{"formula": "interstitial B at the coincidence interface of tetragonal WSi2(110) with Si-terminated 3C-SiC(111)", "case": "one solute atom per 0.71 nm², matched at 4:9 surface cells, rotated by 0.2°, SiC strained by -1.7% and -2.5%", "xc": "DFT (PBEsol)", "remark": "the same calculation in r2SCAN missed its lab check; an idealized interface, with no sites tried inside the SiC; includes a transfer of charge that parted faces wouldn't have", "Δ(2γ_int) per solute atom in the Rice-Wang model, solute on the SiC fracture surface (negative = embrittling) [eV]": -1.45}
{"formula": "hydrogen at the (202̄1)[12̄10] symmetric tilt grain boundary in hcp ruthenium", "case": "one solute atom per 0.72 nm²", "xc": "r2SCAN meta-GGA", "remark": "only its sign was checked against measurements; the host has moments that may be an artifact", "change in ideal work of separation per segregant atom, Rice-Wang thermodynamic model, segregant at its most favourable site on either fracture surface (negative if embrittling) [eV]": -0.76, "Δ(2γ_int), solute at its most stable site on either fracture surface [J/m^2]": -0.17}
{"formula": "P substituting for Si at the (011) twin boundary in C54 TiSi2", "case": "one solute atom per 1.13 nm², with a the shortest axis and c the longest", "xc": "RPBE", "remark": "not checked against measurements; the fracture surfaces are metastable", "change in ideal work of separation per segregant atom, Rice-Wang thermodynamic model, segregant at its most favourable site on either fracture surface (negative if embrittling) [eV]": -0.48}
{"formula": "F solute at the Σ3 (112)[11̄0] STGB in fcc Rh", "case": "one solute atom per 0.71 nm²", "xc": "DFT (PBEsol)", "remark": "only its sign in r2SCAN was checked against measurements", "change in ideal work of separation per segregant atom, Rice-Wang thermodynamic model, segregant at its most favourable site on either fracture surface (negative if embrittling) [eV]": -3.51}
{"formula": "P segregant at the O-terminated Mo(110)/SiO₂(0001) coincidence interface (SiO₂ as α-quartz)", "case": "one solute atom per 1.19 nm², matched at 17:6 surface cells, rotated by 4.7°, SiO2 strained by -0.9% and -4.3%", "xc": "DFT (PBEsol)", "remark": "the same calculation in r2SCAN missed its lab check; an idealized interface, with no sites tried inside the SiO2; the partner has distorted; the conductor would break within itself first; the fracture surfaces are metastable; the bare oxygen-rich face may have a lower form", "Rice-Wang ΔW_sep per solute, solute retained on the cleaved Mo surface (< 0 embrittling) [eV]": -1.87}
{"formula": "titanium at the Mo(110)//bcc Ta(110) coincidence interphase boundary", "case": "one solute atom per 0.63 nm², matched at 9:8 surface cells, rotated by 19.5°, Ta strained by 1.1% and 1.1%", "xc": "RPBE", "remark": "the same calculation in r2SCAN missed its lab check; an idealized interface, with no sites tried inside the Ta; an atom of the conductor has entered the other material", "Rice-Wang ΔW_sep per solute, solute retained on the cleaved Mo surface (< 0 embrittling) [eV]": -0.21}
{"formula": "Co-site Ag at the Σ11 symmetric tilt grain boundary with (113) boundary plane and [11̄0] tilt axis in fluorite CoSi₂", "case": "one solute atom per 0.94 nm²", "xc": "RPBE", "remark": "not checked against measurements; the fracture surfaces are metastable", "change in Griffith work of interfacial separation per solute atom (Rice-Wang, negative if embrittling), solute kept at the site where cleavage finds it [eV]": -1.36}
{"formula": "titanium at the coincidence-lattice interface of ruthenium (0001) with the nitrogen-terminated (111) face of TiN", "case": "one solute atom per 1.01 nm², matched at 16:13 surface cells, rotated by 13.9°, TiN strained by 0.3% and 0.3%", "xc": "DFT (PBEsol)", "remark": "the same calculation in r2SCAN missed its lab check; an idealized interface, with no sites tried inside the TiN", "Δ(2γ_int) per solute atom in the Rice-Wang model, solute on the TiN fracture surface (negative = embrittling) [eV]": -1.12}
{"formula": "Cl at the Σ7 (321)[1̄11] STGB of bcc Mo", "case": "one solute atom per 0.93 nm²", "xc": "DFT (PBEsol)", "remark": "only its sign in r2SCAN was checked against measurements", "change in ideal work of separation per segregant atom, Rice-Wang thermodynamic model, segregant at its most favourable site on either fracture surface (negative if embrittling) [eV]": -4.02}
{"formula": "Cl substituting for Mo at the coincidence interface of tetragonal MoSi2(110) with Ti(0001)", "case": "one solute atom per 0.71 nm², matched at 4:9 surface cells, rotated by 0.1°, Ti strained by 2.8% and 2.5%", "xc": "DFT (PBEsol)", "remark": "the same calculation in r2SCAN missed its lab check; an idealized interface, with no sites tried inside the Ti; the conductor would break within itself first", "Δ(2γ_int) per solute atom in the Rice-Wang model, solute on the MoSi₂ fracture surface (negative = embrittling) [eV]": -2.16}
{"formula": "Cl substituting for Al at the coincidence interface of Al3Sc(111) with N-terminated WC-type TaN(0001)", "case": "one solute atom per 0.87 nm², matched at 1:4 surface cells, rotated by 0°, TaN strained by -1.6% and -1.6%", "xc": "RPBE", "remark": "the same calculation in r2SCAN missed its lab check; an idealized interface, with no sites tried inside the TaN; the fracture surfaces are metastable; the conductor would break within itself first", "Δ(2γ_int) per solute atom in the Rice-Wang model, solute on the Al₃Sc fracture surface (negative = embrittling) [eV]": -2.17}
{"formula": "Al substituting for Co at the coincidence interface of Si-terminated CoSi2(111) with Ti(0001)", "case": "one solute atom per 0.86 nm², matched at 7:12 surface cells, rotated by 10.9°, Ti strained by -2.2% and -2.2%", "xc": "DFT (PBEsol)", "remark": "the same calculation in r2SCAN missed its lab check; an idealized interface, with no sites tried inside the Ti; the partner has distorted; the fracture surfaces are metastable; the interface was relaxed in a higher electronic state; the conductor would break within itself first", "Rice-Wang ΔW_sep per solute, solute retained on the cleaved Ti surface (< 0 embrittling) [eV]": -1.47}
{"formula": "carbon at the coincidence-lattice interface between the (111) face of Cu and the (0001) face of Ru", "case": "one solute atom per 0.72 nm², matched at 13:12 surface cells, rotated by 16.1°, Ru strained by -2.7% and -2.7%", "xc": "r2SCAN meta-GGA", "remark": "this method missed its lab check; an idealized interface, with no sites tried inside the Ru; the conductor would break within itself first", "Rice-Wang ΔW_sep per solute, solute retained on the cleaved Cu surface (< 0 embrittling) [eV]": 1.71, "change in ideal work of separation per area, solute remaining on the Cu surface [J/m^2]": 0.38}
{"formula": "Co at the Rh/β-Si₃N₄ coincidence phase boundary, (111) plane of Rh against (0001) plane of β-Si₃N₄", "case": "one solute atom per 1.56 nm², matched at 25:3 surface cells, rotated by 30°, Si3N4 strained by 2% and 2%", "xc": "DFT (PBEsol)", "remark": "the same calculation in r2SCAN missed its lab check; an idealized interface, with no sites tried inside the Si3N4", "Rice-Wang ΔW_sep per solute, solute retained on the cleaved Rh surface (< 0 embrittling) [eV]": 0.01}
{"formula": "W substituting for Si at the (112)[1-10] symmetric tilt grain boundary in C11b MoSi2", "case": "one solute atom per 0.82 nm²", "xc": "RPBE", "remark": "not checked against measurements", "change in Griffith work of interfacial separation per solute atom (Rice-Wang, negative if embrittling), solute kept at the site where cleavage finds it [eV]": 0.25}
{"formula": "H segregant at the N-terminated Ir(111)/WC-type TaN(0001) coincidence interface", "case": "one solute atom per 1.02 nm², matched at 16:13 surface cells, rotated by 13.9°, TaN strained by 2.7% and 2.7%", "xc": "r2SCAN meta-GGA", "remark": "this method missed its lab check; an idealized interface, with no sites tried inside the TaN; the fracture surfaces are metastable", "Rice-Wang ΔW_sep per solute, solute retained on the cleaved Ir surface (< 0 embrittling) [eV]": -0.62, "change in ideal work of separation per area, solute remaining on the Ir surface [J/m^2]": -0.10}